Computed values

Task: estimate the PET-OMAD-S (machine-learned potential) result for ordered Hf0.8Ti0.2Zn (P4/mmm).
Answer: Hill-averaged shear modulus GH 40.12 GPa, Young's modulus E in the Hill approximation 108.2 GPa, elastic stiffness c11 136.9 GPa, elastic stiffness c12 108.9 GPa, elastic stiffness c13 109.9 GPa and elastic stiffness c33 136.3 GPa